Simulation summary

In₅NP₃As (Imm2, No. 44), uniaxial [100] strain of -2% by DFT (r2SCAN) => first-shell N bond distance (max.) 2.285 Å, average lateral strain 0.605 %
Mg₃TaN₃ (Cmcm, No. 63), +1% (100) biaxial strain by DFT (r2SCAN) => first-shell N bond distance (max.) 2.456 Å, strain component in the direction normal to (100) -0.870 %
wurtzite-derived Zn₂PN₃ by DFT (r2SCAN) => first-shell N bond distance (max.) 1.722 Å
YScIn₂N₄ (Pmm2, No. 25), uniaxial [001] strain of -2% by DFT (r2SCAN) => first-shell N bond distance (max.) 2.396 Å, average lateral strain 0.477 %
Hf2ZrTi3N6 (C2/m), at 6 GPa by DFT (r2SCAN) => first-shell N bond distance (max.) 2.242 Å, ΔV/V -2.091 %
AlBN₂ (Pm, No. 6), uniaxial [100] strain of -1% by r²SCAN+rVV10 => first-shell N bond distance (max.) 1.606 Å, average lateral strain 0.051 %
In2Al2N3As (Cmm2), at 4.5 GPa by DFT (r2SCAN) => first-shell N bond distance (max.) 2.192 Å, ΔV/V -3.215 %
ScIn₂AlN₄ (Cmmm, No. 65), pressure: 3 GPa by hybrid DFT (HSE06) => first-shell N bond distance (max.) 2.354 Å, ΔV/V -1.347 %
GaAl₂N₃ (Imm2, No. 44), pressure: 3 GPa by DFT (r2SCAN) => first-shell N bond distance (max.) 1.952 Å, ΔV/V -1.406 %
ScGaAl₂N₄ (Pm, No. 6), -0.5% (100) biaxial strain by DFT (r2SCAN) => first-shell N bond distance (max.) 2.128 Å, strain component in the direction normal to (100) 0.447 %
GaAl3N3P (Amm2), at 5 GPa by DFT (r2SCAN) => first-shell N bond distance (max.) 2.003 Å, ΔV/V -2.942 %
RuN2 (Pnnm), +1.5% uniaxial strain along [001] by DFT (r2SCAN) => first-shell N bond distance (max.) 1.330 Å, average lateral strain -0.282 %
InAl2NAs2 (Imm2) by hybrid DFT (HSE06) => first-shell N bond distance (max.) 1.869 Å